First-principles data

ScSi in Cmcm (0.2 at.% excess Si) was studied in r2SCAN + dilute-defect thermodynamics (remark: this method missed its lab check on diffusion in compounds), where its apparent activation energy for a-axis diffusion by the Sc vacancy mechanism at 300 °C, vacancy formation plus migration equals 2.87 eV, its effective activation energy for diffusion along a via the Sc antisite-vacancy pair at 300 °C (formation + migration) equals 12.80 eV, its Ea,eff(Sc_i, ∥a, 300 °C), formation plus migration equals 8.08 eV and its Ea,eff(Si_i, ∥a, 300 °C), formation plus migration equals 3.33 eV.